Simulation summary

compound	symmetry	case	functional	result
(100)-oriented orthorhombic AlCuCa surface	Pnma	3.5 Å film	WC	E_vac − EF 2.66 eV
B2 AlPt	-	-	GGA-PBEsol	D(E) averaged from about 0.4 eV below to about 0.4 eV above EF 0.338 states/eV per atom
(010)-oriented monoclinic TlNa2As surface	P2_1/m	4.5 Å film	HSE	ionization potential (IP) 2.87 eV
(110)-oriented tetragonal AuIrHf4 surface	P4/mmm	9.1 Å film	GGA-PBEsol	surface formation energy 1.99 J/m2